Simulation summary

Crystal; Space group; Case; Functional; Remark; Density of states within about 0.2 eV of the Fermi level [states/eV per atom]
ordered W0.6Mo0.4 (010); Fmmm; t_film = 6.7 Å; PBEsol; -; 0.873
Ru2P; Fm-3m; (111) surface, 12.7 Å film; r²SCAN+rVV10; -; 1.221
ω-titanium (11-20); -; t_film = 9.0 Å; PBEsol; -; 1.505
columbium (110); -; t_film = 9.2 Å; PBE; -; 1.256
HfNb2TaC3 (11-20); R3m; t_film = 6.3 Å; PBE; -; 0.540
BiSb3Te6 (010); Cm; t_film = 6.4 Å; PBEsol; -; 0.397
L12 AlZr3 (111); -; t_film = 7.6 Å; PBEsol; -; 1.808
ordered InP0.5Sb0.5 (11-20); R-3m; t_film = 5.9 Å; RPBE+D3; doubtful; 0.656